DFT results

r²SCAN+rVV10 run on (0001) surface of β-Si₃N₄ with 6.0 OH and 6.0 NH groups per square nanometre, reaction N-H* + Ru(dmpd)2 → N-Ru(dmpd)* + Hdmpd (Ru(dmpd)2 = bis(2,4-dimethylpentadienyl)ruthenium), in-plane cell area 1.50 nm² (remark: the slab has a lower form) finished: Ru–N bond length of the newly formed bond in the product = 2.27 Å